Simulation summary

[RPBE on r2SCAN+rVV10 geometries] a shorted capacitor of polar (Pca21) ZrO2 (001) between W(110) electrodes, 8 cation planes thick, bcc W strained to fit the film, abrupt single-domain model, polarization counted from cubic fluorite, with 1 O removed for each outermost cation at its top interface, polarized away from the top interface (remark: not checked against measurements): top-contact Schottky barrier for electrons minus that of the stoichiometric contact = -0.26 eV